Simulation summary

## ordered Ba0.5Ca0.5ZrO3 [P4/mmm], lattice fixed to that of BaSrZr2O6
PBE0@PBE results
calculated lowest direct bandgap: 5.898 eV

## NaSr3BiO6 [R-3c], uniaxially strained by +1.2% along [1-100]
PBE0@PBE results
calculated lowest direct bandgap: 4.170 eV

## In2AlSb3 [Imm2]
HSE06+D3(BJ)-ATM results
calculated lowest direct bandgap: 0.966 eV

## ordered Sn0.2Si0.8C [P3m1], (0001) in-plane biaxial strain of -3.6%, no out-of-plane cell relaxation
WC results
calculated lowest direct bandgap: 1.937 eV

## Pb2CaMoO6 [Fm-3m]
DFT-PBE results
calculated lowest direct bandgap: 1.740 eV

## monoclinic InSe [C2/m]
HSE06@PBE results
calculated lowest direct bandgap: 1.593 eV
experiment: InSe (layered): smallest direct gap = 1.42 eV (optical)

## AlPb2TaO6 [Pmm2], lattice fixed to that of ScPb2TaO6
DFT-PBEsol results
calculated lowest direct bandgap: 2.611 eV

## ordered W0.5Mo0.5O3 [P21/m], uniaxially strained by -2.4% along [010]
rev-vdW-DF2 results
calculated lowest direct bandgap: 2.304 eV

## Ba2ZnBi2 [Ibam], biaxial ε_∥ = +1.5%, (010) plane
HSE06@PBE results
calculated lowest direct bandgap: 0.766 eV

## PbTe [P63/mmc]
PBEsol0 results
calculated lowest direct bandgap: 2.091 eV
experiment: PbTe (rocksalt, Fm-3m): smallest direct gap = 0.32 eV (300 K)

## ordered K0.5Rb0.5AlGeO4 [P3], biaxial ε_∥ = +3%, (0001) plane
DFT-PBEsol results
calculated lowest direct bandgap: 3.541 eV

## Na2Zn2SiSe [P4mm], biaxial ε_∥ = +1.5%, (001) plane
DFT (LDA) results
calculated lowest direct bandgap: 0.454 eV

## hexagonal WO3 [P6/mmm]
HSE06@PBE results
calculated lowest direct bandgap: 2.929 eV
experiment: WO3 (P21/c): smallest direct gap = 3.5 eV (direct optical gap, photoelectrochemical)

## LaScF6 [P2/m]
PBE0 results
calculated lowest direct bandgap: 8.030 eV

## Pb3Ti2SnO9 [Cm], biaxial ε_∥ = +1.5%, (001) plane
DFT-PBE results
calculated lowest direct bandgap: 2.196 eV

## cuprite (Cu2O)
hybrid DFT (HSE06) results
calculated lowest direct bandgap: 2.070 eV
experiment: band gap = 2.1 eV (cuprite)

## Sn2PbZrO6 [Fm-3m]
HSE06@PBE results
calculated lowest direct bandgap: 2.857 eV

## KInS2 [R-3m], lattice fixed to that of KLuS2
PBE0@PBE results
calculated lowest direct bandgap: 3.441 eV

## ordered In0.5Ga0.5Sb [P3m1]
r2SCAN0 results
remark: doubtful: the run may have ended in a false, metastable or unconverged electronic or spin state
calculated lowest direct bandgap: 0.344 eV
experiment: In0.5Ga0.5Sb (alloy, F-43m): band gap = 0.43 eV

## W2MoO9 [Cmmm], +1.6% biaxial strain in the (001) plane
HSE06@PBE results
calculated lowest direct bandgap: 2.477 eV

## BeCd3S2Se2 [P3m1], biaxial ε_∥ = +0.5%, (11-20) plane
HSE06@PBE results
calculated lowest direct bandgap: 1.745 eV

## ordered CdSe0.5Te0.5 [P-4m2]
PBE+D3 results
calculated lowest direct bandgap: 0.512 eV

## PbSrTi2O6 [P4mm], lattice fixed to that of BaSrTi2O6
DFT (r2SCAN) results
calculated lowest direct bandgap: 2.772 eV

## TiSn2Se6, two-dimensional crystal
hybrid DFT (HSE06) results
remark: doubtful: the result may owe much to the strain of another method's geometry
calculated lowest direct bandgap: 1.124 eV